Relaxed structures from a DFT study of Pt on Mg's site in MgO (Fm-3m)

They can include metastable forms, forms that only their symmetry keeps from distorting, and reference structures, such as a clean host or a free molecule. Many lattices were held, and may come from another functional. Learned potentials proposed many of the starting structures, and made any amorphous part.

A supercell with the defect (79 Mg, 80 O and 1 Pt atoms, charge -2), relaxed in r2SCAN:
160
Lattice="4.2038 8.4076 -8.4076 8.4076 8.4076 4.2038 8.4076 -8.4076 4.2038" pbc="T T T"
O 8.404 4.233 -6.258
Mg 4.212 6.31 -6.306
O 6.31 6.288 -6.321
Mg 6.312 8.402 -6.309
Mg 8.404 10.513 -6.297
O 8.408 12.611 -6.301
O 6.384 8.329 -4.268
O 8.397 2.1 -4.191
Mg 10.508 2.099 -4.21
O 2.107 4.199 -4.202
Mg 4.202 4.2 -4.213
O 6.303 4.198 -4.195
Mg 8.413 4.208 -4.197
O 10.51 4.203 -4.206
O 4.209 6.276 -4.221
Mg 6.307 6.284 -4.228
O 8.425 6.296 -4.19
Mg 10.514 6.3 -4.205
O 12.6 6.313 -4.208
Mg 8.426 8.407 -4.223
O 10.51 8.407 -4.2
Mg 12.603 8.417 -4.197
O 8.438 10.508 -4.218
Mg 10.513 10.517 -4.203
O 12.583 10.512 -4.189
O 10.514 12.615 -4.202
O 10.482 2.101 -2.151
Mg 12.612 2.108 -2.177
O 12.614 4.236 -2.152
Mg 6.309 0.007 -2.105
O 8.403 0.005 -2.112
Mg 10.521 0.015 -2.098
O 12.622 -0.019 -2.129
O 2.104 2.099 -2.095
Mg 4.199 2.102 -2.099
O 6.3 2.102 -2.105
Mg 8.42 2.1 -2.099
O 14.74 2.099 -2.127
O 4.2 4.182 -2.099
Mg 6.312 4.19 -2.098
O 8.414 4.195 -2.101
Mg 10.535 4.182 -2.095
Mg 14.7 4.206 -2.099
O 6.324 6.254 -2.098
Mg 8.454 6.261 -2.094
O 10.517 6.298 -2.101
Mg 12.615 6.3 -2.103
O 14.711 6.316 -2.111
Mg 16.808 6.308 -2.101
Mg 6.48 8.23 -2.099
O 8.457 8.39 -2.097
Mg 10.521 8.4 -2.097
O 12.599 8.41 -2.097
Mg 14.712 8.422 -2.111
O 16.813 8.387 -2.077
O 10.525 10.513 -2.094
Mg 12.616 10.513 -2.109
O 14.673 10.511 -2.055
Mg 8.486 10.554 -2.098
Mg 10.526 12.64 -2.099
O 12.612 12.612 -2.104
Mg 14.725 12.595 -2.116
Mg 16.802 10.514 -2.03
O 12.558 2.16 -0.271
Mg 6.295 -2.094 0.007
O 8.397 -2.091 -0.001
Mg 10.51 -2.087 0.016
O 2.11 0.002 -0.001
Mg 4.205 0.002 0.007
O 6.301 0.009 -0.005
Mg 8.402 0.011 -0.011
O 10.474 0.005 -0.028
Mg 12.618 0.039 0.024
Mg 2.109 2.101 0
O 4.209 2.103 -0.004
Mg 6.304 2.104 -0.003
O 8.379 2.104 -0.021
Mg 10.566 2.1 0.048
Mg 14.674 2.1 0.025
Mg 4.196 4.199 0.014
O 6.302 4.196 0.002
Mg 8.422 4.189 0.013
O 10.505 4.208 -0.003
Mg 12.615 4.152 0.047
O 14.712 4.243 -0.029
Mg 16.802 4.207 0.019
Mg 6.306 6.283 0.028
O 8.424 6.287 -0.002
Mg 10.525 6.29 0.013
O 12.61 6.334 -0.017
Mg 14.702 6.316 -0.013
O 16.816 6.313 0
Mg 18.92 6.304 0.003
Mg 8.426 8.404 0.028
O 10.514 8.409 0.006
Mg 12.609 8.41 -0.007
O 14.707 8.414 0.002
Mg 16.814 8.399 0.002
O 18.92 8.402 -0.002
Mg 10.512 10.513 0.009
O 12.6 10.51 0.01
Mg 14.701 10.51 0.005
Mg 6.287 -4.211 2.095
O 8.387 -4.218 2.101
Mg 10.481 -4.218 2.099
O 10.434 -2.182 2.102
Mg 12.568 -2.184 2.103
Mg 4.204 -2.113 2.097
O 6.302 -2.097 2.108
Mg 8.391 -2.114 2.096
O 12.27 -0.306 2.103
O 4.223 0 2.09
Mg 6.302 -0.003 2.099
O 8.362 -0.012 2.099
Mg 10.407 0.055 2.101
Pt 13.232 1.48 2.102
O 6.297 2.105 2.098
Mg 8.366 2.12 2.1
O 10.328 2.113 2.099
O 15.016 2.445 2.102
Mg 10.57 4.143 2.101
Mg 6.299 4.209 2.113
O 8.382 4.22 2.101
Mg 14.658 4.308 2.101
O 16.894 4.28 2.104
O 12.6 4.384 2.1
O 6.306 6.291 2.12
Mg 8.418 6.292 2.105
O 10.493 6.331 2.103
Mg 12.595 6.348 2.102
Mg 16.831 6.322 2.104
O 18.934 6.326 2.101
O 14.727 6.353 2.1
O 8.422 8.403 2.12
Mg 10.505 8.408 2.109
O 12.609 8.423 2.103
O 8.415 -6.309 4.188
Mg 8.406 -4.192 4.193
O 10.509 -4.212 4.201
Mg 10.507 -2.088 4.187
O 12.613 -2.133 4.223
O 10.469 0.005 4.229
Mg 12.612 0.039 4.18
Mg 10.558 2.101 4.152
Mg 14.669 2.098 4.179
O 16.843 2.098 4.225
Mg 8.418 4.198 4.194
O 10.499 4.209 4.201
Mg 12.611 4.151 4.153
O 14.708 4.241 4.231
Mg 16.8 4.205 4.187
O 8.41 6.301 4.203
Mg 10.52 6.292 4.195
O 12.611 6.333 4.218
Mg 8.413 8.393 4.201
O 14.79 -0.08 4.271
O 12.549 2.16 4.472
Mg 14.713 -0.008 6.31
O 14.727 2.094 6.33
Mg 16.802 2.099 6.302
